Within DFT (PBEsol), a film, in (110) orientation, of Al5Cu4Rh (~9 Å thick ({310} of the parent cubic lattice), outermost Cu replaced by Ni) is found to have a work function of 4.4 eV.
Within r2SCAN meta-GGA, an isolated sheet of CoITe is found to have a work function of 5.3 eV.
Within HSE06 hybrid DFT, a film, in (11-20) orientation, of FeO2Pt (film thickness ~8 Å, plane indexed on the ordered lattice, Co replacing the outermost Fe atoms) (remark: doubtful: the cells may be in different spin or electronic states, so their differences needn't come from the stated change) is found to have a work function of 4.7 eV.
a Co3Ni(111) slab (Pm-3m) (8.0 Å thick layer) was studied in mBEEF, where its work function equals 4.9 eV.
Within r2SCAN meta-GGA, a La6S2SbTe3(010) slab (C2/m) (19.6 Å thick layer) is found to have a work function of 2.3 eV.
The (101) surface of Y3Pt2Ni (P4/mmm) (13.0 Å film) was studied in SG4, where its work function equals 3.5 eV.
The (101) surface of Ti4WGe3 (I4/mcm) (9.0 Å film) was studied in r2SCAN+SOC, where its work function equals 4.0 eV.
a BMg2(010) slab (C2/m) (9.4 Å thick layer) was studied in DFT-LDA, where its work function equals 3.5 eV.
a silicon carbide(010) slab (Amm2) (6.3 Å thick layer) was studied in PBEsol+D3, where its work function equals 4.4 eV. In the lab, SiC (4H, P63mc) shows a work function of 4.5 eV.
A film, in (100) orientation, of Ni2PtTi2 (film thickness ~10 Å, plane indexed on the ordered lattice, Fe replacing the outermost Ni atoms) was studied in DFT (PBEsol), where its work function equals 4.0 eV.
an Al2AuCa(001) slab (Cmcm) (7.0 Å thick layer) was studied in TM, where its work function equals 4.0 eV.
an Ag5La4Sr(110) slab (P4/mmm) (10.7 Å thick layer) was studied in HISS (remark: doubtful: the cells may differ in a second way, such as a distortion that only some of them made, so their differences needn't come from the stated change), where its work function equals 2.8 eV.